DFT results

| formula | symmetry | system | functional | remark | result |
|---|---|---|---|---|---|
| zinc-blende GaAs | F-43m, cubic | tungsten dopant on a gallium site, q = +1, 2 unpaired spins | HSE06 hybrid DFT | - | distance from W to As (the 4 nearest As) 2.46 Å; stretching force constant between W and As (the 4 nearest As) 9.9 eV/Å² |
| cubic BAs | F-43m, cubic | tungsten dopant on a boron site, net charge -1, off-centre W in the optimised geometry, akin to an interstitial with an adjacent vacancy | DFT (PBEsol) | rough, as its electronic state depends on the k-points | distance from W to As (the 7th nearest As among the neighbors of W and of its starting site) 3.98 Å |